First-principles data

Calculations on BaGeO3 (space group P212121) with GGA-PBE yield a calculated least direct gap of 3.71 eV.